DFT results

An O atom (bonded to 3 In and 1 Zn at 1.94 to 2.29 Å) in a-InGaZnO (In:Ga:Zn = 2:1:3) (defect-free, quenched sample 6) was studied in r²SCAN (remark: such values missed their lab check; a learned potential made the glass), where its ¹⁷O quadrupolar coupling constant C_Q equals 3.44 MHz and its η_Q equals 0.35.